Within DFT-PBEsol, Ca$_3$ScNP$_2$ in Immm is found to have a formation energy per atom of -1.3 eV per atom.
Within DFT-PBEsol, LaMnNP in P4/nmm is found to have a formation energy per atom of -1.3 eV per atom.
AgNaMnTe$_2$ in F222 was studied in SevenNet-l3i5 (machine-learned potential), where its formation energy per atom equals -0.3 eV per atom.
La$_2$NP in P4/nmm was studied in DFT-PBEsol, where its formation energy per atom equals -1.4 eV per atom.
K2MgH4 in I4/mmm was studied in LAK, where its formation energy per atom equals -0.4 eV per atom.
aluminium antimonate in Cmcm was studied in DFT-PBEsol, where its formation energy per atom equals -1.9 eV per atom.
TaRh$_3$Co$_3$Al in Amm2 was studied in DFT-PBEsol, where its formation energy per atom equals -0.3 eV per atom.
Within RPA@r²SCAN, TiIr$_3$SiGe in P$\bar{6}$m2 is found to have a formation energy per atom of -0.1 eV per atom.
Co$_2$Pd$_3$Ni$_3$ in Pm was studied in PET-OMat-S (machine-learned potential), where its formation energy per atom equals 0.0 eV per atom.
Within r²SCAN+rVV10, ordered LaPdZn$_{0.5}$Cd$_{0.5}$ in P$\bar{3}$m1 is found to have a formation energy per atom of -0.6 eV per atom.
SrPtZn$_4$ in P$\bar{6}$m2 was studied in DFT-r2SCAN, where its formation energy per atom equals -0.4 eV per atom.
Within DFT-PBEsol, RbCdInCl$_6$ in P312 is found to have a formation energy per atom of -1.4 eV per atom.
IrRuZnGa in F$\bar{4}$3m was studied in RPA@r²SCAN (remark: doubtful: it includes the strain energy of another functional's geometry), where its formation energy per atom equals -0.3 eV per atom.
VHf$_2$Pt$_2$S$_{10}$ in P$\bar{3}$m1 was studied in r²SCAN+D3(BJ), where its formation energy per atom equals -1.1 eV per atom.
Within PET-OMat-S (machine-learned potential), Sc$_4$AgNi$_2$Cd in R$\bar{3}$m is found to have a formation energy per atom of -0.3 eV per atom.
GeH$_3$BrClF in Pnma was studied in r²SCAN+D3(BJ), where its formation energy per atom equals -0.5 eV per atom.
Within DFT-PBEsol, cobalt phosphosulphide in Pmn2$_1$ is found to have a formation energy per atom of -0.7 eV per atom.
Sr$_4$Zr$_4$O$_{11}$ in Amm2 was studied in DFT-r2SCAN, where its formation energy per atom equals -3.5 eV per atom.
Within DFT-PBEsol, ordered SnSe$_{0.625}$S$_{0.125}$Te$_{0.25}$ in F222 is found to have a formation energy per atom of -0.4 eV per atom.
Within PET-OMAD-S (machine-learned potential), ordered BeSnP$_{1.5}$Sb$_{0.5}$ in C2 is found to have a formation energy per atom of -0.1 eV per atom.
When MoO2 (P21/c) is measured, the formation enthalpy is -583.7 kJ/mol (298 K, nonstoichiometric compound). molybdenum(IV) oxide in Fm$\bar{3}$m was studied in RPA@r²SCAN, where its formation energy per atom equals -1.8 eV per atom.
Within DFT-r2SCAN, ZnN2 in C2/m is found to have a formation energy per atom of 0.3 eV per atom.
Within LAK, CaPd$_2$SiP in I4mm (remark: doubtful: it includes the strain energy of another functional's geometry) is found to have a formation energy per atom of -0.8 eV per atom.
Within OFR2, SrGe$_2$P$_2$ in R$\bar{3}$m (remark: doubtful: it includes the strain energy of another functional's geometry) is found to have a formation energy per atom of -0.4 eV per atom.